Calculated properties

Compound & Case & Method & Remark & Stable charge q between the valence and conduction band edges of a-InGaZn$_{4}$O$_{7}$ [e] \\
\hline
Ti_Hf defect near the interface between amorphous HfO$_{2}$ and the amorphous InGaZn$_{4}$O$_{7}$ beneath it & 0.7 Å from interface 1 in a-HfO$_{2}$, coordinated by 5 O & HSE06 & one site in one model; shallow levels aren't counted & 0.00 \\
interstitial In near the interface of amorphous Al2O3 on amorphous InGaZn4O7 & 6.4 Å into the amorphous InGaZn4O7 from interface 1, bonded to 5 O at charge +3 & HSE06 & one site in one model; shallow levels aren't counted; includes a wider rearrangement of the stack; the defect moves or rebonds away from this site & 3 \\